Calculated properties

reaction Co(iPr-dad)2* → Co(CH3CH(CH3)NCHCNCH(CH3)CH3)(iPr-dad)* + H* on Co/Si-terminated CoSi(100) precovered with 5.1 Cl per nm², 1.56 nm² cell, iPr-dad: 1,4-diisopropyl-1,4-diazabutadiene | rev-vdW-DF2 (remark: this method missed its lab check on clean surfaces' barriers; the barrier may be far too high, as the path may not begin at the reactant's lowest pose; it binds differently on the clean surface) | TS energy shift, covered minus clean surface, gas-referenced 0.21 eV
adsorbate-free Mo(110), O atom (bonded to C, and to 2 Mo of the surface; one of 2 alike) of intact adsorbed dicobalt hexacarbonyl tert-butylacetylene, coverage 0.65 per nm² | PBEsol ΔSCF on r2SCAN+rVV10 geometries (remark: its lab check passed, but had no case like this; partly dissociated, with a bond stretched by over 18%) | O 1s binding energy (referenced to the Fermi level, calibrated to one measured line) 531.48 eV
α-quartz SiO2(0001) with a geminal silanol density of 9.7 nm⁻², surface O atom (bonded to Si; accepting an H bond from N, accepting an H bond from O; level with the adsorbate-free surface's top heavy atom) beside reacted HNEt2 (turned into C4H12N (with H from the slab, with no bond to the surface)), coverage 0.70 per nm² | r2SCAN ΔSCF on r2SCAN+rVV10 geometries (remark: its lab check passed, but had no case like this; other products may be lower) | EB(O 1s) (adsorbate-free surface E_vac = 0, calibrated to one experimental line) 536.11 eV | O 1s CLS relative to the substrate component -1.90 eV | O 1s CLS in the initial-state approximation, relative to the substrate peak -1.57 eV | O 1s core-level shift from the substrate line (final-state part only) -0.33 eV
the reaction Co(EtCp)2(g) + 5 HCHO(g) → Co(s) + 2 cyclo[C(CHCH3)CHCHCHCH](g) + 5 CO(g) + 6 H2(g) | rev-vdW-DF2 (remark: this method missed its lab check, putting depositions too far uphill) | electronic energy change of the reaction, ΔE 4.09 eV | free energy change of the reaction at 200 °C, 1 bar of each gas -1.51 eV | free energy change of the reaction at 300 °C, 1 bar of each gas -2.44 eV | free energy change of the reaction at 400 °C, 1 bar of each gas -3.38 eV